Simulation summary

## boron nitride (F$\bar{4}$3m, no. 216), v$_{N}$–v$_{B}$, charge -1, spin 1/2, about Cs symmetry, nucleus: B with 4 N at 1.47 to 1.59 Å, 3.05 Å from the atom with the most spin, mean of 2 alike
PBEsol on HSE06 geometries results
isotropic ¹¹B hyperfine coupling a: -3.87 MHz
axial ¹¹B hyperfine coupling b (A∥ = a + 2b): 0.82 MHz
quadrupole coupling eQVzz/h of ¹¹B: -1.17 MHz
net spin on the atom (in its Voronoi cell): -0.001 electrons